Calculated properties

transition-state theory on optB88-vdW//r2SCAN+rVV10 gives the reaction Mo(CO)6 → Mo(CO)5* + CO at a full inhibitor layer of bis(dimethylamino)dimethylsilane (bound by SiMe2(NMe2)2 + H* → SiC4H12N* + C2H7N; 1.8 per nm²) on OH-terminated amorphous Al₂O₃ (7.2 OH nm⁻²) (A = 1.11 nm², P = 10 Pa) (remark: not checked against measurements; one patch of a glass that a learned potential made; the slab has a lower form; with estimated vibrations) an activation energy for reaction out of the adsorbed state from the Arrhenius equation at 250 °C of 1.51 eV, a log10 of the first-order rate constant for reaction of the adsorbed species, in s⁻¹, at 250 °C of -3.0, a decadic logarithm of the reverse reaction rate constant, k in s⁻¹, at 250 °C of 6.6 and a log10 of the reaction probability per surface collision at 250 °C of -13.6.
transition-state theory on rev-vdW-DF2//r2SCAN+rVV10 predicts that the reaction RuEt(CO)2* + H2 → RuH(CO)2* + C2H6 on methylated amorphous SiO2 (a model of SiOCH), with 2.8 Si-CH3 and 1.4 OH per nm², carrying the product of O-H* + RuCpEt(CO)2 → O-RuEt(CO)2* + CpH (A = 1.45 nm², P = 10 Pa) (remark: not checked against measurements; one patch of a glass that a learned potential made; the adsorbed molecule has a nearly broken bond; the slab may have a lower form) has an activation energy for reaction out of the adsorbed state from the Arrhenius equation at 250 °C of 0.05 eV and a log10 of the first-order rate constant for reaction of the adsorbed species, in s⁻¹, at 250 °C of 12.0.
transition-state theory on optB88-vdW//r2SCAN+rVV10 predicts that the reaction HfCl4 → HfCl3* + Cl* at a full inhibitor layer of hexafluoroacetylacetone (enol) (bound by Hhfac → C5HO2F6* + ½ H2; 2.5 per nm²) on bare Ru(0001) surface (A = 1.57 nm², P = 10 Pa) (remark: not checked against measurements; from a constrained structure, not a true saddle; the inhibitors move aside, over an unknown barrier; the top may be a constrained point on the way into the layer; with estimated vibrations) has an activation energy for reaction out of the adsorbed state from the Arrhenius equation at 250 °C of 0.68 eV, a log10 of the first-order rate constant for reaction of the adsorbed species, in s⁻¹, at 250 °C of 5.5, a decadic logarithm of the reverse reaction rate constant, k in s⁻¹, at 250 °C of 6.0 and a log10 of the gross forward rate per site in s⁻¹ at 250 °C, not corrected for the reverse reaction of -3.2.
transition-state theory on HSE06-D3(BJ)//r2SCAN+rVV10 predicts that the reaction [CO2]H* + RuO4 → [CO2]ORuO2(OH)* at a full inhibitor layer of HCOOH (bound by HCOOH + NH2* → CHO2* + NH3; 4.3 per nm²) on a-Si₃N₄ with an areal density of 4.3 per nm² for NH₂ and 4.3 per nm² for NH (A = 1.16 nm², P = 10 Pa) (remark: not checked against measurements; its edge-sharing tetrahedra may be unusually reactive; one patch of a glass that a learned potential made; the slab has a lower form; with estimated vibrations) has an activation energy for reaction out of the adsorbed state from the Arrhenius equation at 250 °C of 0.69 eV, a log10 of the first-order rate constant for reaction of the adsorbed species, in s⁻¹, at 250 °C of 4.4, a decadic logarithm of the reverse reaction rate constant, k in s⁻¹, at 250 °C of -17.1 and a log10 of the reaction probability per surface collision at 250 °C of -7.1.
transition-state theory on r2SCAN+rVV10 gives the reaction Hf(NEtMe)4 → C12H31HfN4* + H* (by C-H scission, on the surface's metal atoms; Hf(NEtMe)4 = tetrakis(ethylmethylamido)hafnium) on W(110) with a (2×1) array of threefold-coordinated O adatoms at a coverage of 0.5 ML (A = 1.13 nm², P = 10 Pa) (remark: this method missed its lab check on sticking probabilities; crowded by its periodic images; with estimated vibrations) an activation energy for reaction out of the adsorbed state from the Arrhenius equation at 250 °C of 0.40 eV, a log10(ν / s⁻¹) of the reaction out of the adsorbed state at 250 °C of 12.8, a log10 of the first-order rate constant for reaction of the adsorbed species, in s⁻¹, at 250 °C of 9.0, a decadic logarithm of the reverse reaction rate constant, k in s⁻¹, at 250 °C of 4.9 and a log10 of the reaction probability per surface collision at 250 °C of 0.0.
transition-state theory on HSE06-D3(BJ)//r2SCAN+rVV10 predicts that the reaction [C4H10O3P]H* + Ru(EtCp)2 → [C4H10O3P]Ru(EtCp)* + EtCpH (Ru(EtCp)2 = bis(ethylcyclopentadienyl)ruthenium) at a full inhibitor layer of butylphosphonic acid (bound by BuPO3H2 + OH* → PC4H10O3* + H2O; 3.3 per nm²) on OH-terminated amorphous HfO₂ (6.7 OH nm⁻²) (A = 1.19 nm², P = 10 Pa) (remark: not checked against measurements; from a constrained structure, not a true saddle; one patch of a glass that a learned potential made; with estimated vibrations) has an activation energy for reaction out of the adsorbed state from the Arrhenius equation at 250 °C of 2.91 eV, a log10 of the first-order rate constant for reaction of the adsorbed species, in s⁻¹, at 250 °C of -15.5, a decadic logarithm of the reverse reaction rate constant, k in s⁻¹, at 250 °C of 4.0 and a log10 of the reaction probability per surface collision at 250 °C of -27.2.
transition-state theory on rev-vdW-DF2//r2SCAN+rVV10 gives the reaction O-H* + WCl5 → O-WCl4* + HCl on Cu₂O(100) with bridging OH at an areal density of 5.6/nm², standing in for copper's native oxide (A = 1.43 nm², P = 10 Pa) (remark: this method missed its lab check on sticking probabilities; a lower, reacted state exists; an electron probably moves on adsorption; includes a rearrangement of the surface; with estimated vibrations) an activation energy for reaction out of the adsorbed state from the Arrhenius equation at 250 °C of 0.27 eV and a log10 of the first-order rate constant for reaction of the adsorbed species, in s⁻¹, at 250 °C of 10.8.
transition-state theory on ωB97M-V//r2SCAN+rVV10 predicts that the reaction O-H* + RuO4 → O-RuO3(OH)* on OH-terminated amorphous TiO₂ (4.1 OH nm⁻²) (A = 1.46 nm², P = 10 Pa) (remark: r2SCAN+rVV10 missed its lab check on sticking probabilities; one patch of a glass that a learned potential made) has an activation energy for reaction out of the adsorbed state from the Arrhenius equation at 250 °C of 1.51 eV, a log10 of the first-order rate constant for reaction of the adsorbed species, in s⁻¹, at 250 °C of -3.1 and a log10 of the gross forward rate per site in s⁻¹ at 250 °C, not corrected for the reverse reaction of -10.4.
transition-state theory on rev-vdW-DF2//r2SCAN+rVV10 gives the reaction [C4H9S]* + MoO2Br2 → Br* + [C4H9S]MoO2Br* at a full inhibitor layer of butanethiol (bound by BuSH → C4H9S* + ½ H2; 5.6 per nm²), less one molecule per cell, on clean TiN (100) facet (A = 1.78 nm², P = 10 Pa) (remark: not checked against measurements; a higher saddle may lie on the way; from a constrained structure, not a true saddle; its electronic state is in doubt; the reference layer relaxed to a lower form; the top may be a constrained point on the way into the layer; with estimated vibrations) an activation energy for reaction out of the adsorbed state from the Arrhenius equation at 400 °C of 0.71 eV, a log10 of the first-order rate constant for reaction of the adsorbed species, in s⁻¹, at 400 °C of 7.0 and a log10 of the gross forward rate per site in s⁻¹ at 400 °C, not corrected for the reverse reaction of -4.0.